First-principles data

PBEsol run on orthorhombic perovskite CaHfS3 (100) surface, t_film = 7.0 Å finished: CBM depth below vacuum = 4.04 eV
r2SCAN run on Hf5ZrC3O2 [No. 1] finished: bulk elastic modulus = 206 GPa
rVV10 run on Ge5Te6 [No. 12] finished: DOS near E_F (about ±0.4 eV) = 0.528 states/eV per atom
PBEsol run on Ca6Sc2Cu3Au5 [No. 107] finished: DOS near E_F (about ±0.4 eV) = 0.654 states/eV per atom, Ca3ScAu4–Ca3ScCu4 mixing energy (P4/mmm endmembers as reference) = -2.112 meV/atom
PBEsol run on InGa2N2As [No. 156], Vac_Ga^0 (next to 4 N), 48 atoms per supercell finished: calculated E_gap (HOMO-LUMO) = 0.000 eV
HSEsol run on PdNiIn3 (10-10) surface [No. 164], t_film = 15.4 Å finished: calculated bandgap = 0.00 eV
r2SCAN+SOC run on WTiSiC3 (11-20) surface [No. 156], t_film = 7.9 Å (remark: doubtful: it includes the strain energy of another functional's geometry) finished: γ_surf = 1.99 J m-2
HISS run on Sn2Si6C5Ge3 [No. 6], Vac_Si^0 (site 6 of 6), 32 atoms per supercell finished: DOS near E_F (about ±0.4 eV) = 0.094 states/eV per atom
PET-OMat-S (machine-learned potential) run on ThPt2 (100) surface [No. 139], t_film = 4.1 Å finished: γ_surf = 1.34 J m-2
r2SCAN run on ScAgZn2 [No. 225], Vac_Sc^0, 32 atoms per supercell finished: DOS near E_F (about ±0.4 eV) = 0.416 states/eV per atom
PBEsol+DMFT run on NbS [No. 156], Gd_Nb, substitution level 1/18 finished: maximum long-time d-shell magnetic moment in the paramagnetic phase = 0.140 μ_B, maximum equal-time d-shell moment = 1.718 μ_B
LDA run on B2CV6 [No. 148] (remark: doubtful: it includes the strain energy of another functional's geometry) finished: E_f = -0.25 eV/atom